First-principles data

1. NH-decorated O vacancy near the interface of orthorhombic Hf0.5Zr0.5O2(100) on an amorphous SiO2 layer, 0.3 Å into the orthorhombic Hf0.5Zr0.5O2 from interface 1: HISS (remark: one site in one model; a metastable level in HSE06; a nearby site is lower; a lower state of another sort isn't counted; includes a wider rearrangement of the stack; its depth differs with its charge; the same calculation in HSE06 missed its lab check) trap level Et(+2/+1) referenced to EV of orthorhombic Hf0.5Zr0.5O2 2.74 eV
2. low-density amorphous InGaZnO4 (4.75 g/cm³), In atom (bonded to 5 O; 3.46 Å from the defect) at an O vacancy holding two H (charge 0; as two H on metals; the missing O was bonded to 1 In and 3 Zn; nearest metals Zn at 1.8 Å, In at 1.9 Å, Zn at 2.0 Å, Zn at 3.2 Å and Zn at 3.2 Å): HSE06 on r2SCAN geometries (remark: such values missed their lab check, which had only other elements; a learned potential made the glass; includes a lasting rearrangement of the glass) ¹¹⁵In NQCC (C_Q) 254 MHz
3. amorphous In-Ga-O with In:Ga = 2:1, In atom (neighbours O at 2.08, 2.12, 2.17, 2.20, 2.21 and 2.62 Å; nearest metal Ga at 3.13 Å; 2.52 Å from the defect) at an O vacancy (charge +2; the missing O was bonded to 3 In and 1 Ga; nearest metals In at 2.4 Å, Ga at 2.5 Å, In at 2.5 Å, In at 2.6 Å and Ga at 3.3 Å): HSE06 ΔSCF on r2SCAN geometries (remark: not checked against measurements; a learned potential made the glass; includes a lasting rearrangement of the glass; without the cell's charged background, about 0.2 eV higher per unit of positive charge) In 3d chemical shift in binding energy, referenced to the average of all In sites in the defect-free film 0.06 eV
4. interstitial H in amorphous In-Ga-Zn oxide (In:Ga:Zn = 5:1:3), 168-atom sample no. 1: HISS (remark: a learned potential made the glass; the activation energy is too high, to judge by measurements) minimax barrier for long-range diffusion starting at the lowest-energy site, charge state +1 1.23 eV